Calculated properties

- antiparallel bilayer of boron phosphide on WS2 in AbA Ac stacking, atomic planes listed from the bottom, A/B/C for anions, layers strained to share one in-plane unit cell: rev-vdW-DF2 (remark: not checked against measurements; sensitive to the choice of valence shells) energy relative to AbA Ba stacking 25.33 meV per unit cell, interlayer distance between facing atomic planes 3.675 Å
- antiparallel bilayer of boron phosphide on MoS2 with its upper layer shifted 5/12 of the cell's long diagonal from AbA Ac stacking, sites lettered from the bottom, anions in capitals, strained to a common lattice, AbA Ba is at 1/3: r2SCAN+rVV10 (remark: not checked against measurements) energy relative to AbA Ba stacking 0.05 meV per unit cell, interlayer distance between facing atomic planes 3.536 Å, electrostatic potential jump from the vacuum below to the vacuum above 135.7 mV